Crystal	Symmetry	Theory	Result
Sr5Cd2Sb5F	No. 63	hybrid DFT (HSE06)	calculated band gap with spin-orbit coupling 0.00 eV
Sr2Bi2O5	Pnma	r2SCAN shifted to the HSE06 gap	refractive index at long wavelengths 2.06; electronic permittivity 4.25; refractive index at 589 nm 2.15; birefringence at long wavelengths 0.066; birefringence at 589 nm 0.128; Abbe number 14
La2Cu4AsP3	No. 115	DFT (r2SCAN)	nearest neighbours (Cu–P) 2.31 Å; nearest neighbours (Cu–As) 2.43 Å; nearest neighbours (La–Cu) 3.17 Å
Ni9PdPt2	No. 123	DFT (r2SCAN)	states at Fermi level with spin-orbit coupling 1.28 per eV per atom
La2MoO6	No. 142	r2SCAN shifted to the HSE06 gap	refractive index at long wavelengths 2.08; electronic permittivity 4.35; refractive index at 589 nm 2.14; birefringence at long wavelengths 0.070; birefringence at 589 nm 0.080; Abbe number 28
CuAu II	-	DFT (r2SCAN)	permittivity at 633 nm (ε1) -9.8; permittivity at 633 nm (ε2) 7.9
Ca3Pt3Zn	No. 63	DFT (r2SCAN)	resistivity times mean free path along worst axis 25.6 ×10⁻¹⁶ Ω m²
CsNiScF6	No. 74	r2SCAN+U shifted to the HSE06 gap	onset of direct absorption at 1 per μm 6.61 eV; calculated onset above band gap 0.41 eV; onset of direct absorption at 10 per μm 7.61 eV; direct absorption at 589 nm 0.00 per μm; efficiency of an ideal solar cell 0.5 μm thick by direct absorption 0.0 %
CsTiS2	No. 40	r2SCAN+rVV10	electron density of states mass 4.1 m_e; effective density of conduction states at 300 K 2.1e+20 per cm³; distance to the next conduction band of its spin 0.11 eV; hole mass 8.7 m_e; hole density of states mass 13 m_e; effective density of valence states at 300 K 1.2e+21 per cm³
CsK(BF4)2	R-3m	DFT (r2SCAN)	distance to the next valence band 0.00 eV
Rb4InAsCl12	No. 123	hybrid DFT (HSE06)	calculated band gap 1.6 eV
LaPtAg2	No. 63	DFT (r2SCAN)	mean Bader basin volume (La) 21.6 Å³; mean Bader basin volume (Pt) 23.4 Å³; mean Bader basin volume (Ag) 21.0 Å³